First-principles data

According to r²SCAN, Sc$_{2}$CoNiAl in Imm2 has a unscreened plasma energy of free electrons of 4.25 eV, a least unscreened plasma energy over polarisations of 2.71 eV, a lowest plasmon of 14.40 eV, a sunlight absorbed by an opaque piece of 41 %, a daylight through a 10 nm film of 22 % and a width of hyperbolic range of 0.00 eV.

According to r²SCAN, Ce$_{2}$AgO$_{2}$S$_{2}$ in P$\bar{3}$m1 has a unscreened plasma energy of free electrons of 0.31 eV, a least unscreened plasma energy over polarisations of 0.06 eV, a lowest plasmon of 12.64 eV, an interband onset of 2.12 eV, a sunlight absorbed by an opaque piece of 79 % and a daylight through a 10 nm film of 65 %.

According to r²SCAN, Y$_{5}$PtGa$_{2}$ in Pbam has a unscreened plasma energy of free electrons of 1.98 eV, a least unscreened plasma energy over polarisations of 1.31 eV, a lowest plasmon of 12.91 eV, a plasmonic quality −ε1/ε2 at 633 nm of 0.16, a sunlight absorbed by an opaque piece of 45 % and a daylight through a 10 nm film of 30 %.

According to r²SCAN, YCu$_{4}$Au in F$\bar{4}$3m has a unscreened plasma energy of free electrons of 3.69 eV, a lowest plasmon of 10.07 eV, a sunlight absorbed by an opaque piece of 39 %, a daylight through a 10 nm film of 23 % and a mean interband ε2 from 800 to 2500 nm of 35.

At the r²SCAN+rVV10 level, Cu$_{2}$MgSbSe$_{4}$ in I$\bar{4}$2m shows a unscreened plasma energy of free electrons of 1.82 eV, a least unscreened plasma energy over polarisations of 1.24 eV, a lowest plasmon of 16.02 eV, an interband onset of 0.47 eV, a sunlight absorbed by an opaque piece of 71 % and a daylight through a 10 nm film of 48 %.

According to r²SCAN, LaY$_{2}$Ni$_{2}$ in C2/c has a unscreened plasma energy of free electrons of 2.39 eV, a least unscreened plasma energy over polarisations of 2.06 eV, a lowest plasmon of 11.79 eV, a plasmonic quality −ε1/ε2 at 633 nm of 0.04, a sunlight absorbed by an opaque piece of 42 % and a daylight through a 10 nm film of 23 %.

At the r²SCAN level, VGeAs in P4/nmm shows a unscreened plasma energy of free electrons of 1.86 eV, a least unscreened plasma energy over polarisations of 1.80 eV, a lowest plasmon of 20.10 eV, a sunlight absorbed by an opaque piece of 49 %, a daylight through a 10 nm film of 16 % and a width of hyperbolic range of 0.00 eV.

According to r²SCAN, Ho$_{3}$Rh$_{9}$Sn$_{3}$Si$_{2}$ in P$\bar{6}$2m has a unscreened plasma energy of free electrons of 2.44 eV, a least unscreened plasma energy over polarisations of 1.38 eV, a lowest plasmon of 17.92 eV, a sunlight absorbed by an opaque piece of 44 %, a daylight through a 10 nm film of 25 % and a width of hyperbolic range of 0.00 eV.

At the r²SCAN level, AgGa$_{6}$Al$_{2}$ in P$\bar{6}$m2 shows a unscreened plasma energy of free electrons of 9.90 eV, a lowest plasmon of 13.65 eV, a plasmonic quality −ε1/ε2 at 633 nm of 3.4, a sunlight absorbed by an opaque piece of 7 %, a daylight through a 10 nm film of 9 % and a width of hyperbolic range of 0.00 eV.

At the r²SCAN level, Ca$_{2}$RuPdN in P4/mmm shows a unscreened plasma energy of free electrons of 5.48 eV, a least unscreened plasma energy over polarisations of 4.78 eV, a lowest plasmon of 7.90 eV, a plasmonic quality −ε1/ε2 at 633 nm of 1.2, a sunlight absorbed by an opaque piece of 32 % and a daylight through a 10 nm film of 48 %.

According to r²SCAN, LaFeGe$_{3}$ in I4mm has a unscreened plasma energy of free electrons of 3.35 eV, a lowest plasmon of 15.62 eV, a sunlight absorbed by an opaque piece of 44 %, a daylight through a 10 nm film of 18 %, a width of hyperbolic range of 0.00 eV and a mean interband ε2 from 800 to 2500 nm of 32.

According to r²SCAN, V$_{2}$SnC in R$\bar{3}$m has a unscreened plasma energy of free electrons of 3.98 eV, a least unscreened plasma energy over polarisations of 2.07 eV, a lowest plasmon of 16.96 eV, a sunlight absorbed by an opaque piece of 42 %, a daylight through a 10 nm film of 26 % and a width of hyperbolic range of 0.00 eV.